r2SCAN meta-GGA predicts that MoNbV$_2$ (P4/mmm) has a density of states N(E) averaged over approximately E$_F$ ± 0.2 eV of 1.308 states/eV per atom and a Fermi-surface average of v$_F$ of 4.076 10⁵ m/s.
HSE06 hybrid DFT gives GaHf$_5$N$_4$ (I4/m) (P = 6 GPa) a density of states N(E) averaged over approximately E$_F$ ± 0.2 eV of 0.253 states/eV per atom.
r2SCAN meta-GGA predicts that Ti$_2$CuAs$_3$ (P$\bar{4}$m2) has a density of states N(E) averaged over approximately E$_F$ ± 0.2 eV of 0.504 states/eV per atom.
GFN1-xTB (tight binding) gives Cu$_2$AgBr$_4$ (I$\bar{4}$) a density of states N(E) averaged over approximately E$_F$ ± 0.2 eV of 2.053 states/eV per atom, a G$_H$ of 5.41 GPa, an isotropic Young's modulus in the Voigt–Reuss–Hill (VRH) scheme of 14.28 GPa, an elastic modulus C$_{11}$ of 17.43 GPa, an elastic modulus C$_{12}$ of 11.27 GPa and an elastic modulus C$_{13}$ of 10.81 GPa.
SOGGA predicts that Ru$_4$WSc$_3$ (P4/mmm) has a density of states N(E) averaged over approximately E$_F$ ± 0.2 eV of 0.452 states/eV per atom.
DFT-LDA predicts that PbAuSb (F$\bar{4}$3m) has a density of states N(E) averaged over approximately E$_F$ ± 0.2 eV of 0.311 states/eV per atom, a Fermi-surface average of v$_F$ of 7.375 10⁵ m/s, a G$_H$ of 13.86 GPa, an isotropic Young's modulus in the Voigt–Reuss–Hill (VRH) scheme of 39.18 GPa, an elastic modulus C$_{11}$ of 113.0 GPa and an elastic modulus C$_{12}$ of 55.89 GPa.
GGA-PBEsol predicts that Sn$_2$CuBeAs$_4$ (I$\bar{4}$2m) has a density of states N(E) averaged over approximately E$_F$ ± 0.2 eV of 0.470 states/eV per atom, a G$_H$ of 23.91 GPa, an isotropic Young's modulus in the Voigt–Reuss–Hill (VRH) scheme of 64.17 GPa, an elastic modulus C$_{11}$ of 88.78 GPa, an elastic modulus C$_{12}$ of 60.36 GPa and an elastic modulus C$_{13}$ of 56.48 GPa.
WC gives AgAu (P4/nmm) (on the lattice of AgIn) a density of states N(E) averaged over approximately E$_F$ ± 0.2 eV of 0.316 states/eV per atom.
AM05 gives CoFe$_2$Si (F$\bar{4}$3m) (constrained to the Fe$_2$CoGe lattice) a density of states N(E) averaged over approximately E$_F$ ± 0.2 eV of 0.477 states/eV per atom, a Fermi-surface average of v$_F$ of 3.591 10⁵ m/s, a spin polarisation of the electronic states near the Fermi level of 33.67 % and a largest atomic spin magnetic moment of 2.633 Bohr magnetons.
OFR2 gives Ag$_2$AuPd$_5$ (P2/m) a density of states N(E) averaged over approximately E$_F$ ± 0.2 eV of 1.070 states/eV per atom.
GGA-PBEsol predicts that Sc$_2$SbBi (P6$_3$/mmc) (P = 2 GPa) has a density of states N(E) averaged over approximately E$_F$ ± 0.2 eV of 0.240 states/eV per atom.
BLYP gives Pt$_2$Nb$_3$Mo$_3$ (R32) (remark: doubtful: the average over energy may be far from the value at the Fermi level itself, and can even change the other way) a density of states N(E) averaged over approximately E$_F$ ± 0.2 eV of 1.258 states/eV per atom.
GGA-PBEsol predicts that Al$_5$ScY$_4$ (P4/mmm) has a density of states N(E) averaged over approximately E$_F$ ± 0.2 eV of 0.378 states/eV per atom, a G$_H$ of 38.25 GPa, an isotropic Young's modulus in the Voigt–Reuss–Hill (VRH) scheme of 96.84 GPa, an elastic modulus C$_{11}$ of 88.46 GPa, an elastic modulus C$_{12}$ of 55.45 GPa and an elastic modulus C$_{13}$ of 61.63 GPa.
HSE03 gives GeSn$_6$C (P3m1) a density of states N(E) averaged over approximately E$_F$ ± 0.2 eV of 0.237 states/eV per atom.
GGA-PBEsol predicts that ordered Sn$_{0.4}$Si$_{0.6}$ (Imm2) (P = 4.5 GPa) has a density of states N(E) averaged over approximately E$_F$ ± 0.2 eV of 0.083 states/eV per atom.
GGA-PBEsol predicts that In$_2$AuTi (P4/mmm) (-3.6% strain along [001], no Poisson relaxation) has a density of states N(E) averaged over approximately E$_F$ ± 0.2 eV of 0.509 states/eV per atom, a Fermi-surface average of v$_F$ of 4.413 10⁵ m/s, a total energy per atom referenced to zero strain of 13.16 meV/atom and a σ$_{uniaxial}$ (tensile > 0) of -6.491 GPa.
SCAN+rVV10 predicts that Ru$_3$W$_5$ (Cmmm) has a density of states N(E) averaged over approximately E$_F$ ± 0.2 eV of 0.514 states/eV per atom.
HSE06 hybrid DFT gives Zr$_3$Hf$_2$N$_4$ (P$\bar{3}$m1) a density of states N(E) averaged over approximately E$_F$ ± 0.2 eV of 0.334 states/eV per atom.
GGA-PBEsol gives Mo2CuAl (I4/mmm) (on the lattice of V2CuAl) a density of states N(E) averaged over approximately E$_F$ ± 0.2 eV of 0.485 states/eV per atom, a Fermi-surface average of v$_F$ of 5.652 10⁵ m/s, a directionally averaged bare plasma frequency of 6.436 eV, an unscreened plasma energy in the basal plane of 7.132 eV, a c-axis unscreened plasma energy of 4.747 eV and a direction-averaged ρλ of 8.179 10⁻¹⁶ Ω m².
GGA-PBEsol predicts that AlRuBiLaO$_6$ (R3) has a density of states N(E) averaged over approximately E$_F$ ± 0.2 eV of 0.445 states/eV per atom, a spin polarisation of the electronic states near the Fermi level of -84.29 % and a largest atomic spin magnetic moment of 0.609 Bohr magnetons.
DFT-LDA predicts that Al$_4$AuRh$_3$ (P4/mmm) has a density of states N(E) averaged over approximately E$_F$ ± 0.2 eV of 0.273 states/eV per atom.
HSE06 hybrid DFT predicts that GaNb (Cmcm) has a density of states N(E) averaged over approximately E$_F$ ± 0.2 eV of 0.193 states/eV per atom and a Fermi-surface average of v$_F$ of 4.916 10⁵ m/s.
r2SCAN meta-GGA gives Al$_7$AuLa$_2$ (P$\bar{4}$m2) a density of states N(E) averaged over approximately E$_F$ ± 0.2 eV of 0.266 states/eV per atom.
TM predicts that Ga$_6$AuLa (P4/mmm) (P = 5 GPa) has a density of states N(E) averaged over approximately E$_F$ ± 0.2 eV of 0.241 states/eV per atom.
mBEEF predicts that ZnHf$_2$N (R$\bar{3}$m) has a density of states N(E) averaged over approximately E$_F$ ± 0.2 eV of 0.378 states/eV per atom and a Fermi-surface average of v$_F$ of 4.583 10⁵ m/s.
GGA-PBEsol predicts that BaAgGa3 (I4mm) has a density of states N(E) averaged over approximately E$_F$ ± 0.2 eV of 0.421 states/eV per atom, a G$_H$ of 27.99 GPa, an isotropic Young's modulus in the Voigt–Reuss–Hill (VRH) scheme of 72.17 GPa, an elastic modulus C$_{11}$ of 91.28 GPa, an elastic modulus C$_{12}$ of 25.80 GPa and an elastic modulus C$_{13}$ of 49.14 GPa.
HSE06 hybrid DFT predicts that AuTa$_2$ (I4/mcm) has a density of states N(E) averaged over approximately E$_F$ ± 0.2 eV of 0.497 states/eV per atom.
PBEsol+SOC gives CoRhP (P4/nmm) a density of states N(E) averaged over approximately E$_F$ ± 0.2 eV of 0.797 states/eV per atom.
GGA-PBEsol predicts that TiVGe (P4/nmm) has a density of states N(E) averaged over approximately E$_F$ ± 0.2 eV of 0.539 states/eV per atom, an elastic modulus C$_{11}$ of 188.0 GPa, an elastic modulus C$_{12}$ of 196.7 GPa, an elastic modulus C$_{13}$ of 93.85 GPa, an elastic modulus C$_{33}$ of 335.8 GPa and an elastic modulus C$_{44}$ of 91.47 GPa.
PBEsol+U+SOC gives CoFeCaP$_2$ (I$\bar{4}$m2) a density of states N(E) averaged over approximately E$_F$ ± 0.2 eV of 0.523 states/eV per atom.
DFT-LDA predicts that PbSi$_3$ (C2/m) has a density of states N(E) averaged over approximately E$_F$ ± 0.2 eV of 0.092 states/eV per atom.
r2SCAN meta-GGA predicts that ScMg$_4$Sr (F$\bar{4}$3m) (+2.4% [110] uniaxial strain) has a density of states N(E) averaged over approximately E$_F$ ± 0.2 eV of 0.753 states/eV per atom, a total energy per atom referenced to zero strain of 2.960 meV/atom and a σ$_{uniaxial}$ (tensile > 0) of 1.335 GPa.